Calculations on oxygen on the fluorine site (OF) in RaFAt in P4/nmm, #129 (1 in 8) with HSE06 hybrid DFT yield a unit-cell parameter a of 4.870 Å, a c-axis lattice parameter of 8.422 Å, a mean distance between the dopant and its 4 nearest neighbours of 2.806 Å and a ΔV/V (per-atom volumes) of -0.203 %.

With r2SCAN meta-GGA, we obtain for BaPd4Bi2 in P42/mnm a unit-cell parameter a of 8.654 Å and a c-axis lattice parameter of 4.190 Å.